Calculated properties

Task: estimate the HSE06 result for CaPbHfTiO6 in Pm (remark: doubtful: it includes the strain energy of another functional's geometry).
Answer: mixing enthalpy with respect to Pmm2 CaPbTi2O6 and Pmm2 CaPbHf2O6 9.841 meV atom⁻¹